DFT results

Pt3Zn (I4/mmm) was studied in hybrid DFT (HSE06), where its density of states within about 0.2 eV of the Fermi level equals 0.812 states/eV per atom and its mean Fermi velocity equals 3.507 10⁵ m/s.
Within BEEF-vdW, AlPd₄ZnZr₂ (P-3m1) is found to have a density of states within about 0.2 eV of the Fermi level of 0.673 states/eV per atom.
Within vdW-DF3-opt2, IrCu2 (C2/m) is found to have a density of states within about 0.2 eV of the Fermi level of 1.176 states/eV per atom.
HgLa₂Pt₂ (Immm) was studied in DFT (r2SCAN) (remark: doubtful: it relaxed to a cell whose proportions differ from the given one's by over 8%), where its density of states within about 0.2 eV of the Fermi level equals 0.551 states/eV per atom, its shear modulus (Hill average) equals 22.71 GPa, its Young's modulus (Hill average) equals 62.53 GPa, its Poisson's ratio (Hill average) equals 0.377, its longitudinal speed of sound in a polycrystal equals 3.125 km/s and its transverse speed of sound in a polycrystal equals 1.390 km/s.
Within WC, Al₅Si₃Sr₂ (P-4m2) (remark: doubtful) is found to have a density of states within about 0.2 eV of the Fermi level of 0.419 states/eV per atom.
Nb4C3 (I4/mmm) was studied in r²SCAN+D3(BJ), where its density of states within about 0.2 eV of the Fermi level equals 0.385 states/eV per atom.
HgSSnTe (C2/m) was studied in DFT (PBEsol), where its density of states within about 0.2 eV of the Fermi level equals 0.300 states/eV per atom.
Within WC, La4Zn3Ga (R-3m) is found to have a density of states within about 0.2 eV of the Fermi level of 1.088 states/eV per atom.
Within hybrid DFT (HSE06), Cu₇Si (Fm-3m) (+1% [110] uniaxial strain, lateral dimensions fixed) is found to have a density of states within about 0.2 eV of the Fermi level of 0.225 states/eV per atom, an energy relative to the unstrained cell of 0.851 meV/atom and a uniaxial stress, positive in tension of 2.259 GPa.
Pt₃Si₂Sr (P6/mmm) (in the unit cell of SrPt₃Ga₂) was studied in optB88-vdW, where its density of states within about 0.2 eV of the Fermi level equals 0.636 states/eV per atom.
Within DFT (PBEsol), Ga₄Pb (I4/m) (remark: doubtful) is found to have a density of states within about 0.2 eV of the Fermi level of 0.402 states/eV per atom.
Within hybrid DFT (HSE06), Al₂Au₂MgNiZr₃ (Amm2) (in the unit cell of MgZr₃Ir₂NiAl₂) (remark: doubtful: it relaxed to a cell whose proportions differ from the given one's by over 8%) is found to have a density of states within about 0.2 eV of the Fermi level of 0.491 states/eV per atom.